Simulation summary

[DFT-LDA] SnSiO4 in Cmmm: bulk modulus B_0 = 262 GPa
[DFT (PBEsol)] LaCu₃Al₂ in P6/mmm: bulk modulus B_0 = 100 GPa
[PET-MAD-S 1.6 (machine-learned potential)] yttrium disilicide in C2/m: bulk modulus B_0 = 83 GPa
[PET-OMat-S (machine-learned potential)] Ti₈Ni₃Ag in P4/mmm: bulk modulus B_0 = 128 GPa
[SevenNet-l3i5 (machine-learned potential)] PtRu in R-3m: bulk modulus B_0 = 282 GPa
[MACE-MPA-0 (machine-learned potential)] Rh₅Cu₃ in Cmmm: bulk modulus B_0 = 193 GPa
[SevenNet-l3i5 (machine-learned potential)] Cu₄Cd₂SiGeS₈ in Amm2: bulk modulus B_0 = 67 GPa
[PET-MAD-S 1.6 (machine-learned potential)] CsNa₂Bi in Pmmn: bulk modulus B_0 = 10 GPa
[SevenNet-0 (machine-learned potential)] GeCu₃O₄ in Pc: bulk modulus B_0 = 65 GPa
[PET-OMAD-S (machine-learned potential)] YScCTe in P63mc, on the lattice of YScCSe: bulk modulus B_0 = 140 GPa
[r2SCAN meta-GGA] W2NiPt in Pmmm: bulk modulus B_0 = 297 GPa
[PET-OMat-S (machine-learned potential)] MnCo₂ in Fd3̄m: bulk modulus B_0 = 157 GPa
[MACE-MPA-0 (machine-learned potential)] VCrGaC in P3m1, P3m1 ordering, 33% unlike pairs: bulk modulus B_0 = 185 GPa
[EAM (force field)] FeCo₃Au₃ in Cm: bulk modulus B_0 = 168 GPa
[MACE-MPA-0 (machine-learned potential)] Sr₃PbO₄ in Pm3̄m: bulk modulus B_0 = 86 GPa
[PET-OMat-S (machine-learned potential)] CdGe3C2 in P3m1: bulk modulus B_0 = 74 GPa